MACE-MPA-0 (machine-learned potential) run on Mg3Sn3S2Te4 in P4mm finished: lowest zone-center optical phonon frequency (negative if imaginary) = -155.9 cm-1